## diffusion of F along the Ir(111)–α-quartz SiO2(0001) coincidence boundary, SiO2 being O-terminated, 13:4 supercell match, relative rotation 13.9°, with the strain (-0.4% and -0.4%) applied to SiO2
DFT-PBEsol results
remark: the same calculation in r2SCAN missed its lab check; an idealized interface; metastable, as the host can rebuild around the defect; some host atoms leave their sites in the lowest form; the defect probably lies lower away from the interface
segregation energy relative to the most stable site in bulk Ir (negative = favourable): -4.17 eV

## Mg-decorated Σ3(111)/[1-10] coherent twin GB in fcc-Ir, number of solute atoms per unit GB area = 1.3 nm⁻²
DFT-PBEsol results
remark: the same calculation in r2SCAN missed its lab check
strongest-binding-site segregation energy, relative to the most stable site in bulk Ir (negative if bound): -0.20 eV